Calculated properties

We ran MS2 on the Sr-Pd compound Sr2Pd [Fm-3m, no. 225] and found that its calculated bandgap energy is 0.00 eV.
When ScInS3 (scandium indium sulfide) [P21/m, no. 11] is calculated with HSE06+D3, the calculated bandgap energy is 2.81 eV.
We ran HSE06 on Zn3SSe2 [Cc, no. 9] and found that its calculated bandgap energy is 2.69 eV.
We ran HSE06 on zinc-blende cadmium telluride (uniaxial strain ε = +1.6% along [110]) and found that its calculated bandgap energy is 1.45 eV. As measured, unstrained CdTe (F-43m) has a band gap of 1.45 eV (bulk).
We ran M06-SX on ZrMoSe2Te2 [P2/m, no. 10] and found that its calculated bandgap energy is 0.00 eV.
We ran vdW-DF-cx+SOC on the W-Pt-Co-Cu compound W3Pt6CoCu2 [Cmmm, no. 65] and found that its calculated bandgap energy is 0.00 eV.
When PdNiO2 (palladium nickel oxide) [R-3m, no. 166] (-0.5% (0001) biaxial strain) is calculated with LDA, the calculated bandgap energy is 0.00 eV.
When HfAlC2 [P4/mmm] is calculated with HSE06, the calculated bandgap energy is 0.00 eV.
We ran HSE06 on Ta3In [P4/mmm] (+1.6% uniaxial strain along [001]) and found that its calculated bandgap energy is 0.00 eV.
We ran HSEsol on Ba3SrTaNbO9 [P3m1, no. 156] and found that its calculated bandgap energy is 4.66 eV.
When the Y-Pt-In compound YPt2In [Fm-3m, no. 225] (cell parameters taken from ScPt2In) is calculated with HSE06, the calculated bandgap energy is 0.00 eV.
When In2Ga2N3As [Pmm2, no. 25] is calculated with LDA, the calculated bandgap energy is 0.00 eV.
We ran HSE12s on NaErSe2 [R-3m] (remark: doubtful) and found that its calculated bandgap energy is 2.66 eV.
When LiCd2AlO4 (lithium cadmium aluminum oxide) [I-42m, no. 121] is calculated with TASK, the calculated bandgap energy is 2.88 eV.
We ran LDA (VWN) on BN [Fmm2] and found that its calculated bandgap energy is 3.27 eV. When BN (hexagonal, P63/mmc) is measured, the band gap is 6.0 eV.
When Cd3Ga3Sb3SeS2 [Cm, no. 8] is calculated with r2SCAN+rVV10+SOC, the calculated bandgap energy is 0.37 eV.